HSE06 on r2SCAN+rVV10 geometries predicts that a freestanding (001)-oriented monoclinic ZrO2 (P21/c) thin film with a thickness of 2 cation layers (in-plane cell optimized, areas taken as A_0 (as cut), no surface passivation) (remark: not checked against measurements; the film left that phase as it relaxed, and what it became depends on the search; the k-mesh can miss a band edge) has an ionisation energy (mean of both faces) of 9.36 eV, an electron affinity (mean of both faces) of 3.14 eV and a calculated band gap (counting any surface states) of 6.22 eV.

HSE06 on r2SCAN+rVV10 geometries gives a free-standing (101) film of 8 cation layers cut from polar orthorhombic (Pca21) HfO2 (polar axis c, with 1 × (O replaced by N on the positive face and O replaced by F on the negative face) per 36 Å² cell) (remark: this method missed its lab check; the k-mesh can miss a band edge) an ionisation energy (from the bulk band edge, polarization's positive face) of 7.59 eV and an ionisation energy (from the bulk band edge, polarization's negative face) of 8.31 eV.

one-shot HSE06 on r2SCAN+rVV10 orbitals and geometries gives a free-standing (001) film of 5 cation layers cut from non-polar orthorhombic (Pbcn) Hf0.5Zr0.5O2 (indexed on a 5.0 × 5.7 × 5.2 Å cell, Hf and Zr in alternate planes, bare) (remark: not checked against measurements; the k-mesh can miss a band edge) an ionisation energy (mean of both faces) of 7.56 eV, an electron affinity (mean of both faces) of 2.40 eV and a calculated band gap (counting any surface states) of 5.17 eV.